DFT results

DFT (PBE) gives tetragonal Ti4NiBi2 in I4/mcm a volume of 19.6 Å³ per atom.
r2SCAN meta-GGA predicts that trigonal LiThCu2P2 in P-3m1 has a K0 of 62 GPa.
r2SCAN+rVV10 predicts that monoclinic PbLuCuS3 in P2_1/m has an enthalpy of formation of -1.27 eV per atom.
PBEsol, harmonic gives KCdP in P63/mmc (element: K) a lowest zone-centre optic phonon wavenumber calculated with PBEsol (negative when imaginary) of 47 cm-1, a GGA-PBEsol frequency of the top Gamma-point phonon excluding the LO shift of 279 cm-1, a lowest phonon frequency at cell-doubling q-points (PBEsol, negative if imaginary) of 31 cm-1, a most negative imaginary-mode wavenumber calculated with the PBEsol functional (0 if none) of 0 cm-1, an upper edge of the PBEsol phonon spectrum of 330 cm-1 and a ⟨ωph⟩ from PBEsol of 141 cm-1.